Within SevenNet-0 (machine-learned potential), ScGa$_{3}$N$_{4}$ (space group Pm$\bar{3}$m) is found to have a v$_{L}$ (polycrystal) of 7.855 km s⁻¹, a shear sound speed (polycrystalline) of 4.431 km s⁻¹ and a Debye temperature from elastic constants of 674.2 K.
Within DFT (LDA), Ag$_{3}$Sb (space group Pmmn) (+3% biaxial (010) strain at constant perpendicular cell length) is found to have a DOS within ~0.2 eV of E$_{F}$ of 0.250 states/eV per atom.